{"formula": "gas-phase reaction Sn(NMe2)4 + H2S → Sn(NMe2)3(SH) + HNMe2", "xc": "CCSD(T)//PBE0-D3(BJ)", "remark": "not checked against measurements; the reactants first form a complex; the barrier from the reactants' complex may be much higher", "one-step activation enthalpy at 298 K relative to the separated reactants [kJ/mol]": -3.4}
{"formula": "zincblende Ge0.5Si0.5", "case": "Ga replacing Si (Ga_Si), ordered model, charge -1, no free-carrier scattering, 1e20 defects/cm³", "xc": "HSE06 (partly with r2SCAN force constants) + T-matrix and Boltzmann transport", "remark": "the same calculation in r2SCAN missed its lab check on dopants that give free carriers; the real, disordered material conducts heat much less well", "mean inverse phonon lifetime at 0.5 THz from the defect mass difference alone [ns⁻¹]": 0.0032, "mean inverse phonon lifetime at 1 THz from the defect mass difference alone [ns⁻¹]": 0.057, "mean inverse phonon lifetime at 1.5 THz from the defect mass difference alone [ns⁻¹]": 0.36, "mean inverse phonon lifetime at 2 THz from the defect mass difference alone [ns⁻¹]": 1.9, "mean inverse phonon lifetime at 3 THz from the defect mass difference alone [ns⁻¹]": 20, "mean inverse phonon lifetime at 4 THz from the defect mass difference alone [ns⁻¹]": 10}
{"formula": "m-HfO2", "case": "S–C defect pair (S_O–C_O), charge -2, at a 4-fold site of O and a 3-fold site of O, C1 symmetry, local vibrational mode: the only one", "xc": "r2SCAN", "remark": "its lab check passed, but had no case like this; may lie within the host's longitudinal optical band", "harm. freq. [cm⁻¹]": 869, "harmonic LVM frequency (defect carbon as ¹³C instead of ¹²C) [cm⁻¹]": 842}
{"formula": "H-elimination step cyclo[C(CH2CH3)CH2CH2CH2CH]* → cyclo[C(CH2CH3)CH2CH2CHCH]* + H* on an Ru(10-15) slab", "xc": "rev-vdW-DF2", "remark": "this method missed its lab check", "intrinsic activation energy of the surface step, from the adsorbed reactant [eV]": 0.22, "apparent activation barrier, referenced to the gas-phase reactant [eV]": -1.95}
{"formula": "W", "sg": "Im-3m", "case": "diffusion of W-site Ti via W vacancies, path: the lowest for long-range travel", "xc": "PBEsol", "remark": "a rival form or path lies close; this method missed its lab check", "lowest principal component of the activation elastic dipole tensor, transition state minus the orientation average of the ground state (positive if the crystal expands) [eV]": -4.3, "middle principal value of the elastic dipole difference between the transition state and the orientational average of the ground state, positive for expansion [eV]": 5.1, "ΔP_max, largest principal elastic dipole of the transition state after subtracting the orientation-averaged ground-state dipole (positive for dilatation of the crystal) [eV]": 5.3}
{"formula": "an isolated pair of neutral H and K atoms", "case": "lowest electronic state found, spin-unrestricted", "xc": "scalar-relativistic r2SCAN", "⟨S^2⟩ at 1.2 Å separation": 0.00, "⟨S^2⟩ at 1.3 Å separation": 0.00, "⟨S^2⟩ at 1.4 Å separation": 0.00, "⟨S^2⟩ at 1.5 Å separation": 0.00, "⟨S^2⟩ at 1.6 Å separation": 0.00, "⟨S^2⟩ at 1.8 Å separation": 0.00}
{"formula": "single iridium atom on the (110) face of molybdenum", "case": "unreacted with the surface", "xc": "PBEsol", "remark": "the same calculation in r2SCAN+rVV10 missed its lab check", "energy gain on adsorption of an isolated atom, E(slab) + E(free atom) − E(adatom/slab) [eV]": 8.13}
{"formula": "parallel bilayer of PtSe2 on HfS2 midway between AbC AbC and AbC BcA stacking", "case": "sites lettered from the bottom, anions in capitals, strained to a common lattice", "xc": "LDA", "remark": "not checked against measurements", "ΔE relative to AbC AbC stacking [meV per unit cell]": 30.75, "spacing of the atomic planes bounding the van der Waals gap [Å]": 2.986, "electrostatic potential of the top vacuum region relative to the bottom one [mV]": 56.5}
{"formula": "atomic F adsorbed on fluorinated monoclinic ZrO2(001), with 7.5 bridging F per nm²", "case": "coverage 0.93 per nm²", "xc": "r2SCAN+rVV10", "remark": "not checked against measurements", "E_ads (negative for stable adsorption) [eV]": -2.18, "Ead referenced to 0.5 F2 [eV]": -1.32}
{"formula": "amorphous SiO2 with 4.1 Si-CH3 per nm²", "case": "reaction HfCl4 → HfCl3* + Cl* (opening one of the surface's Si-O bonds), 1.45 nm² cell", "xc": "optB88-vdW//r2SCAN+rVV10", "remark": "not checked against measurements; may include the release of crowding strain; one patch of a glass that a learned potential made; the slab may have a lower form", "reaction energy from the separated reactants to the adsorbed products [eV]": -1.54}
{"formula": "S on the Si site at the (111) twin boundary in MnP-type NiSi", "case": "substituting for Si 1.1 Å from the boundary plane, one solute atom per 1.14 nm²", "xc": "r2SCAN", "remark": "not checked against measurements", "segregation energy E_seg (zero: solute substituting in bulk NiSi, negative: bound) [eV]": -0.56}
{"formula": "the aqueous conversion of [Bi(C2H8N2)(H2O)5]³⁺ (distorted pentagonal bipyramidal, singlet, ligand bound by 2 amine N) to [Bi(C2H9N2)(OH)(H2O)4]³⁺ (pentagonal pyramidal, singlet, ligand bound by 1 amine N, protonated at amine N)", "case": "balanced by liquid water; ligand, in any protonation state: ethylenediamine", "xc": "PBE0-D3(BJ)/SMD//B3LYP-D4 with no outer waters", "remark": "not checked against measurements", "Gibbs energy change under standard-state conditions at 25 °C [kJ/mol]": 6.1}
{"formula": "a-InZnO (In:Zn = 1:2)", "case": "Zn atom (neighbours O at 1.88, 1.98 and 2.01 Å; H at 1.68 Å; nearest metal Zn at 2.88 Å; 1.68 Å from the defect) at an O vacancy holding two H (charge 0; as two H on metals; the missing O was bonded to 4 In; nearest metals In at 2.3 Å, In at 2.6 Å, In at 2.6 Å, In at 2.8 Å and Zn at 3.0 Å)", "xc": "LAK on r2SCAN geometries", "remark": "such values missed their lab check; a learned potential made the glass", "C_Q(⁶⁷Zn) [MHz]": 14.5, "asymmetry parameter of the nuclear quadrupole interaction": 0.65}
{"formula": "AbA AbA-stacked WS2 bilayer at 0° twist", "case": "at +2% biaxial strain, sites lettered from the bottom, anions in capitals", "xc": "LDA", "remark": "not checked against measurements", "total energy relative to the AbA BcB configuration [meV per unit cell]": 69.06, "spacing of the atomic planes bounding the van der Waals gap [Å]": 3.671}
{"formula": "a Si dangling bond (backed by two O and one Si) near the interface of SiO2 on Si(001) (model 2)", "case": "0.9 Å into the amorphous SiO2 from interface 1, total charge 0, reaction: Si• + H2O → Si-OH + H", "xc": "RPBE", "remark": "one path at one site in one model; the bonds that change differ from those named; not checked against measurements", "energy of the transition state relative to the final state [eV]": 0.40}
{"formula": "a-GaZnO (Ga:Zn = 1:5)", "case": "hydroxyl's O at interstitial H (charge +1)", "xc": "HSE06 on r2SCAN geometries", "remark": "such values missed their lab check; a learned potential made the glass; some sites include a lasting rearrangement of the glass", "¹⁷O C_Q magnitude (mean of 8 sites) [MHz]": 5.88, "min abs(C_Q) of ¹⁷O over 8 sites [MHz]": 4.38, "¹⁷O C_Q magnitude (max of 8 sites) [MHz]": 6.72, "1σ spread in the magnitude of C_Q(¹⁷O) across 8 sites [MHz]": 0.97}
{"formula": "gas-phase reaction GeEt3 → GeEt2 + Et", "xc": "a collision-limit estimate on ωB97M-V//PBE0-D3(BJ)", "remark": "not checked against measurements", "log10 of the upper-bound first-order rate constant (s⁻¹) in the high-pressure limit at 200 °C": -0.9, "log10 of the upper-bound first-order rate constant (s⁻¹) in the high-pressure limit at 300 °C": 2.7, "log10 of the upper-bound first-order rate constant (s⁻¹) in the high-pressure limit at 400 °C": 5.3}
{"formula": "coherently strained Mg on TiN(111) with a full O monolayer where the next N layer would sit", "xc": "RPBE", "remark": "the same calculation in r2SCAN+rVV10 missed its lab check on wetting; an idealized termination", "film growth energy per atom for ML 1 with unstrained bulk metal as the reference (negative sign = wetting) [eV]": -0.04, "energy cost per atom of growing monolayer 2 from strain-free bulk metal [eV]": 0.04, "energy cost per atom of growing monolayer 3 from strain-free bulk metal [eV]": 0.08, "difference in surface energy between the 1 ML-covered and clean substrate, film atoms referenced to the bulk metal [J/m2]": -0.08, "average energy per atom to desorb the whole first monolayer as free atoms [eV]": 1.37}
{"formula": "InGaZnO4 (amorphous)", "case": "Zn atom (bonded to 4 O; 2.83 Å from the defect) at an O vacancy (charge 0; the missing O was bonded to 1 In and 3 Zn; nearest metals Zn at 1.6 Å, In at 1.7 Å, Zn at 1.8 Å, Zn at 2.8 Å and Zn at 3.3 Å)", "xc": "LAK on r2SCAN geometries", "remark": "such values missed their lab check; a learned potential made the glass; includes a lasting rearrangement of the glass", "C_Q(⁶⁷Zn) [MHz]": -18.0}
{"formula": "the gas-phase dissociation CuCl(PH3)⁺ → Cu(PH3)⁺ + Cl", "xc": "ωB97M-V//ωB97X-D3(BJ)", "remark": "not checked against measurements; the double hybrid and the other functionals disagree", "0 K dissociation energy [eV]": 1.49}
{"formula": "gas-phase reaction SiCl3OCH(CH2N(CH3)2)(CH3) → CH3CHCHN(CH3)CH3 + SiCl3OH", "xc": "transition-state theory on PBE0-D3(BJ) with Lindemann falloff", "remark": "the same calculation in ωB97M-V missed its lab check on main-group rates", "lg(k/s⁻¹) at 300 °C in 100 Pa of N2": -6.1}
{"formula": "Ta(110) + 3.3 Br nm⁻² (terrace)", "case": "etch step *TaBr3 + *Br → TaBr4(g) (the Ta is an adatom, and takes Br from the terrace), 1.23 nm² cell", "xc": "rev-vdW-DF2//r2SCAN+rVV10", "remark": "not checked against measurements; the open-shell product is less sure", "E_rxn to the isolated products [eV]": 5.21, "E_des of the product from its lowest-energy adsorbed state found [eV]": 4.97}
{"formula": "wurtzite-type Al0.75Sc0.25N with gallium substituted on 8.33% of the cation sites", "case": "(0001) film at +1% biaxial strain, one quasi-random Al32Sc12Ga4N48 cell", "xc": "LDA", "remark": "not checked against measurements", "c-axis longitudinal speed of sound under open-circuit conditions [km/s]": 8.67}
{"formula": "Ge at an W site in a-W2N", "case": "mean over sites", "xc": "r2SCAN", "remark": "a learned potential made the glass", "Ge Bader charge [e]": -0.43, "Bader region volume of the Ge atom [Å3]": 15.6, "μ(Ge) [μB]": 0.0, "nearest-neighbour distance from Ge [Å]": 2.51}